{"formula": "IrBi₂", "sg": "Pbcn", "xc": "r2SCAN meta-GGA", "net magnetization [Bohr magnetons per atom]": 0.00}
{"formula": "P4O6F6", "sg": "R3", "xc": "r²SCAN+D4", "net magnetization [Bohr magnetons per atom]": 0.00}
{"formula": "Li₂AlBO₄", "sg": "I4̄", "xc": "r2SCAN meta-GGA", "net magnetization [Bohr magnetons per atom]": 0.00}
{"formula": "Sc2ZrAs2Se2", "sg": "R3m", "xc": "r²SCAN+rVV10", "net magnetization [Bohr magnetons per atom]": 0.00}
{"formula": "BaTiS₃", "sg": "P2₁", "xc": "r2SCAN meta-GGA", "net magnetization [Bohr magnetons per atom]": 0.00}
{"formula": "I₂O₅", "sg": "P2₁/c", "xc": "r²SCAN+rVV10", "net magnetization [Bohr magnetons per atom]": 0.00}
{"formula": "Rh₂TiAl", "sg": "Fm3̄m", "xc": "r2SCAN meta-GGA", "net magnetization [Bohr magnetons per atom]": 0.00}
{"formula": "Be₂(BO₃)F", "sg": "R3̄c", "xc": "r2SCAN meta-GGA", "net magnetization [Bohr magnetons per atom]": 0.00}
{"formula": "Ba₃USb₃", "sg": "R3c", "xc": "DFT (PBE)", "net magnetization [Bohr magnetons per atom]": 0.00}
{"formula": "CuGeTeO₆", "sg": "Pc", "xc": "r2SCAN meta-GGA", "net magnetization [Bohr magnetons per atom]": 0.00}
{"formula": "CdHfBr₆", "sg": "R3̄", "xc": "HSE06+D3", "net magnetization [Bohr magnetons per atom]": 0.00}
{"formula": "Li2AlBS4", "sg": "Pc", "xc": "DFT (PBE)", "net magnetization [Bohr magnetons per atom]": 0.00}
{"formula": "chalcostibite CuSbS₂", "xc": "r²SCAN+rVV10", "net magnetization [Bohr magnetons per atom]": 0.00}
{"formula": "Fe₃Cr₈S₁₆", "sg": "I4̄2d", "xc": "r2SCAN meta-GGA", "remark": "the magnetic order is undecided", "net magnetization [Bohr magnetons per atom]": 0.37}
{"formula": "HfRhP", "sg": "Pnma", "xc": "r2SCAN meta-GGA", "net magnetization [Bohr magnetons per atom]": 0.00}
{"formula": "AgCr2O7", "sg": "Cmcm", "xc": "r²SCAN+U", "net magnetization [Bohr magnetons per atom]": 0.00}
{"formula": "Cl₂O₃", "sg": "P2₁", "xc": "r²SCAN+D4", "net magnetization [Bohr magnetons per atom]": 0.00}
{"formula": "Ag₂ScVS₄", "sg": "Pmma", "xc": "r2SCAN meta-GGA", "net magnetization [Bohr magnetons per atom]": 0.00}
{"formula": "CeHgAsN", "sg": "P4/nmm", "xc": "r2SCAN meta-GGA", "net magnetization [Bohr magnetons per atom]": 0.00}
{"formula": "L21 Ru₂VSi", "xc": "DFT (PBE)", "net magnetization [Bohr magnetons per atom]": 0.00}
{"formula": "Tl₄TeO₅", "sg": "I4/m", "xc": "r²SCAN+rVV10", "net magnetization [Bohr magnetons per atom]": 0.00}
{"formula": "TlCuMn₂Te₄", "sg": "Imm2", "xc": "r²SCAN+rVV10", "net magnetization [Bohr magnetons per atom]": 1.03}
{"formula": "Cs₅S₂Cl", "sg": "P2₁2₁2₁", "xc": "r²SCAN+rVV10", "net magnetization [Bohr magnetons per atom]": 0.00}
{"formula": "half-Heusler TaFeSb", "sg": "F-43m", "xc": "r2SCAN meta-GGA", "net magnetization [Bohr magnetons per atom]": 0.00}
{"formula": "NaPrTe₂", "sg": "Fd3̄m", "xc": "r2SCAN meta-GGA", "remark": "4f moments left out", "net magnetization [Bohr magnetons per atom]": 0.00}
{"formula": "tetragonal SrCuO₂", "xc": "DFT (PBE)", "net magnetization [Bohr magnetons per atom]": 0.00}
{"formula": "ThAl3", "sg": "I4/mmm", "xc": "r2SCAN meta-GGA", "net magnetization [Bohr magnetons per atom]": 0.00}
{"formula": "CsTiBr₃", "sg": "Cmcm", "xc": "r2SCAN meta-GGA", "net magnetization [Bohr magnetons per atom]": 0.00}
{"formula": "MgGa₂Se₄", "sg": "Pc", "xc": "r²SCAN+D3", "net magnetization [Bohr magnetons per atom]": 0.00}
{"formula": "RbNaO", "sg": "P4/nmm", "xc": "HSE06 hybrid DFT", "net magnetization [Bohr magnetons per atom]": 0.00}
{"formula": "CaPd₂H₂", "sg": "P3̄m1", "xc": "r2SCAN meta-GGA", "net magnetization [Bohr magnetons per atom]": 0.00}
{"formula": "Ti₃HgN", "sg": "Pm3̄m", "xc": "r2SCAN meta-GGA", "net magnetization [Bohr magnetons per atom]": 0.29}